First-principles data

Calculations on Hf3TaAg2 in P4mm with r²SCAN yield a formation energy of 0.04 eV per atom. With r2SCAN+D3, we obtain for Na3NbSeS3 in R3m a formation energy of -1.27 eV per atom. With r²SCAN, we obtain for YMg2SbO6 in R3 a formation energy of -2.74 eV per atom. With r2SCAN+rVV10, we obtain for LaPSeS3 in I41cd a formation energy of -1.27 eV per atom.